First-principles data

| Formula | Symmetry | System | Functional | Remark | Result |
|---|---|---|---|---|---|
| Fe4Co3PtNi2 (110) surface | P4mm, tetragonal | 4.0 Å thick film | r2SCAN | - | density of states within about 0.2 eV of the Fermi level 0.471 states/eV per atom; spin polarisation near the Fermi level -43.81 %; largest spin moment on one atom 3.270 μB |
| Ti3TaC2N2 (11-20) surface | R-3m, rhombohedral | 7.6 Å thick film | SCAN+rVV10 | - | density of states within about 0.2 eV of the Fermi level 0.393 states/eV per atom |
| LaHf2Ir2 | I4/mmm, tetragonal | - | LDA | - | density of states within about 0.2 eV of the Fermi level 0.842 states/eV per atom |
| HfTi4MoN6 | C2/m | (110) surface, 8.6 Å film | SOGGA | - | density of states within about 0.2 eV of the Fermi level 0.447 states/eV per atom |
| YTiNbIr2 | I-4m2 | (100) surface, 6.5 Å film | LDA | - | density of states within about 0.2 eV of the Fermi level 1.136 states/eV per atom |
| YRu4P2 | P42/mnm | (001) surface, 3.7 Å film | HSE06 | - | density of states within about 0.2 eV of the Fermi level 0.746 states/eV per atom |
| MnPdNiGa | I-4m2, tetragonal | - | r2SCAN+rVV10 | - | density of states within about 0.2 eV of the Fermi level 0.385 states/eV per atom; mean Fermi velocity 6.447 10⁵ m/s; spin polarisation near the Fermi level -0.73 %; largest spin moment on one atom 3.904 μB |
| FeNiSe4 (001) surface | P21/c, monoclinic | 11.5 Å thick film | r2SCAN | doubtful | density of states within about 0.2 eV of the Fermi level 0.354 states/eV per atom; spin polarisation near the Fermi level 32.22 %; largest spin moment on one atom 1.877 μB |
| Zn2InAl2 (100) surface | I4/mmm, tetragonal | 7.9 Å thick film | r2SCAN+SOC | doubtful | density of states within about 0.2 eV of the Fermi level 0.306 states/eV per atom |
| Ti5VRh6 | Immm | (001) surface, 12.1 Å film | PBEsol | - | density of states within about 0.2 eV of the Fermi level 0.923 states/eV per atom |
| Pd4Cu3In2 | C2/m | (100) surface, 8.0 Å film | HSE06 | - | density of states within about 0.2 eV of the Fermi level 0.351 states/eV per atom |
| HfAuCuIn | - | slab cut parallel to the (110) plane, ≈9 Å thick, Cu → Ag substitution at the outermost Cu sites | LDA | - | density of states within about 0.2 eV of the Fermi level 0.465 states/eV per atom |
| Nb6Mo5Ge (001) surface | Immm, orthorhombic | 20.3 Å thick film | HSE06 | - | density of states within about 0.2 eV of the Fermi level 0.525 states/eV per atom |
| Mg4La5Al (110) surface | P4/mmm, tetragonal | 5.5 Å thick film | r2SCAN | - | density of states within about 0.2 eV of the Fermi level 1.379 states/eV per atom |
| Ag2Al | P21/m | (010) surface, 8.9 Å film | LDA | - | density of states within about 0.2 eV of the Fermi level 0.305 states/eV per atom |
| TiCo6Sn6 (10-11) surface | P6/mmm, hexagonal | 12.0 Å thick film | r2SCAN | - | density of states within about 0.2 eV of the Fermi level 0.535 states/eV per atom; spin polarisation near the Fermi level -17.07 %; largest spin moment on one atom 1.859 μB |
| Zr3NbCu2 (101) surface | P4/mmm, tetragonal | 9.3 Å thick film | r2SCAN | - | density of states within about 0.2 eV of the Fermi level 1.142 states/eV per atom |
| Nb2V2C3 | C2/m | - | SOGGA | - | density of states within about 0.2 eV of the Fermi level 0.523 states/eV per atom |
| CaYPd4Al2 | P-6m2, hexagonal | - | r2SCAN | - | density of states within about 0.2 eV of the Fermi level 0.493 states/eV per atom |
| Hf6ZnSn2 (10-10) surface | P-62m, hexagonal | 13.2 Å thick film | r2SCAN | - | density of states within about 0.2 eV of the Fermi level 0.924 states/eV per atom |
| Pt2B | Pnnm, orthorhombic | - | r2SCAN+SOC | - | density of states within about 0.2 eV of the Fermi level 0.245 states/eV per atom |
| Rh2AgSi | P4/mmm, tetragonal | - | r2SCAN | - | density of states within about 0.2 eV of the Fermi level 0.443 states/eV per atom; mean Fermi velocity 5.446 10⁵ m/s |
| CuAs2Se | P3m1, trigonal | ultrathin sheet, thickness 1 layer | LDA | - | density of states within about 0.2 eV of the Fermi level 0.430 states/eV per atom |
| MnFe3CoNi | P4mm | (110) surface, 5.2 Å film | PBEsol | doubtful: the run may have ended in a false, metastable or unconverged electronic or spin state | density of states within about 0.2 eV of the Fermi level 1.250 states/eV per atom; spin polarisation near the Fermi level -52.37 % |
| NiAgCu2Al6 (010) surface | Cm, monoclinic | 6.2 Å thick film | LDA | doubtful | density of states within about 0.2 eV of the Fermi level 0.320 states/eV per atom |
| Be2Zr (11-20) surface | P6/mmm, hexagonal | 9.5 Å thick film | PBEsol | - | density of states within about 0.2 eV of the Fermi level 0.977 states/eV per atom |
| RuNi | P3m1 | - | HSEsol | - | density of states within about 0.2 eV of the Fermi level 0.667 states/eV per atom |
| UHg2 (11-20) surface | P6/mmm, hexagonal | 5.1 Å thick film | optB86b-vdW+SOC | doubtful: differences from other cells or methods may come from unequal k-meshes, smearings or other settings | density of states within about 0.2 eV of the Fermi level 2.212 states/eV per atom; largest spin moment on one atom 2.788 μB; largest orbital moment on one atom, in size 1.810 μB |
| ZnInGa | - | (001) film, about 12 Å thick (on the ordered crystal's own axes), with Cd for the outermost Ga | PBEsol | doubtful | density of states within about 0.2 eV of the Fermi level 0.414 states/eV per atom |
| MnRhTe | - | slab cut parallel to the (110) plane, ~11 Å thick, indexed on the ordered crystal's axes | optB88-vdW | - | density of states within about 0.2 eV of the Fermi level 0.437 states/eV per atom; spin polarisation near the Fermi level 94.49 %; largest spin moment on one atom 3.975 μB |
| Ti4NiGaN2 (11-20) surface | P-6m2, hexagonal | 7.4 Å thick film | r2SCAN | - | density of states within about 0.2 eV of the Fermi level 0.663 states/eV per atom |
| Ru2PtCuAl2 | Cmmm, orthorhombic | - | BLYP | - | density of states within about 0.2 eV of the Fermi level 0.991 states/eV per atom |